formula & symmetry & theory & refractive index & birefringence & experiment \\
\hline
Na3AlF6 & R3 & r2SCAN, of the electrons alone, at long wavelengths & 1.347 & 0.000 & Na3AlF6 (P21/c): refractive index = 1.35 (at 5000 nm); Na3AlF6 (cryolite, P21/c): size of the birefringence = 0.001 (single crystal, at 589 nm) \\
orthorhombic CuLiCN$_{2}$ & #67 & r2SCAN, of the electrons alone, at long wavelengths & 1.977 & 0.309 & - \\
orthorhombic HgRbGeF$_{7}$ & #63 & r2SCAN, of the electrons alone, at long wavelengths & 1.454 & 0.098 & - \\
rhombohedral Ta$_{2}$LiNaO$_{4}$ & #160 & r2SCAN, of the electrons alone, at long wavelengths & 2.660 & 1.126 & - \\
trigonal Mo$_{2}$ScNaO$_{8}$ & #164 & r2SCAN, of the electrons alone, at long wavelengths & 1.826 & 0.093 & - \\
orthorhombic La$_{2}$NCl$_{3}$ & #72 & r2SCAN, of the electrons alone, at long wavelengths & 2.021 & 0.101 & - \\
trigonal HfK$_{2}$F$_{6}$ & #164 & r2SCAN, of the electrons alone, at long wavelengths & 1.446 & 0.012 & HfK2F6 (C2/c): refractive index = 1.461 (at 589 nm, middle principal value) \\
wurtzite GaN & P63mc & r2SCAN, of the electrons alone, at long wavelengths & 2.329 & 0.034 & refractive index = 2.3 (wurtzite, infrared) \\
triclinic Al$_{7}$ScMg$_{5}$Si$_{5}$N$_{18}$ & #1 & r2SCAN, of the electrons alone, at long wavelengths & 2.074 & 0.042 & - \\
rhombohedral InSbSe$_{3}$ & #160 & r2SCAN, of the electrons alone, at long wavelengths & 3.596 & 0.999 & - \\
3R-AlCuO$_{2}$ & - & r2SCAN, of the electrons alone, at long wavelengths & 2.290 & 0.358 & - \\
Rb2ZrF6 & P-3m1 & r2SCAN, of the electrons alone, at long wavelengths & 1.468 & 0.018 & - \\
orthorhombic BaCl$_{2}$O$_{8}$ & #70 & r2SCAN, of the electrons alone, at long wavelengths & 1.531 & 0.016 & - \\
tetragonal TaLiNa$_{2}$S$_{4}$ & #121 & r2SCAN, of the electrons alone, at long wavelengths & 2.162 & 0.059 & - \\
NaBiF4 & R-3m & r2SCAN, of the electrons alone, at long wavelengths & 1.618 & 0.038 & - \\
Na2PbF6 & P-31m & r2SCAN, of the electrons alone, at long wavelengths & 1.462 & 0.003 & - \\
orthorhombic TaO$_{5}$P & #40 & r2SCAN, of the electrons alone, at long wavelengths & 1.957 & 0.099 & - \\
trigonal K$_{3}$NaS$_{2}$O$_{8}$ & #164 & r2SCAN, of the electrons alone, at long wavelengths & 1.508 & 0.013 & refractive index = 1.4901 (glaserite, single crystal, at 589 nm, in the basal plane), size of the birefringence = 0.006 (glaserite) \\
wolframite-type GaTaO4 & P2/c & r2SCAN, of the electrons alone, at long wavelengths & 2.151 & 0.108 & - \\
monoclinic Nb$_{2}$BiSmO$_{8}$ & #5 & r2SCAN, of the electrons alone, at long wavelengths & 2.293 & 0.162 & - \\
tetragonal CdNaP & #129 & r2SCAN, of the electrons alone, at long wavelengths & 2.973 & 0.533 & - \\
Ruddlesden-Popper Ti$_{2}$Ca$_{3}$O$_{7}$ & - & r2SCAN, of the electrons alone, at long wavelengths & 2.209 & 0.043 & refractive index = 2.22 (at 589 nm, in the basal plane) \\
monoclinic TaSmBa$_{2}$O$_{6}$ & #12 & r2SCAN, of the electrons alone, at long wavelengths & 2.076 & 0.015 & - \\
orthorhombic CaLi$_{2}$SiO$_{4}$ & #31 & r2SCAN, of the electrons alone, at long wavelengths & 1.678 & 0.011 & - \\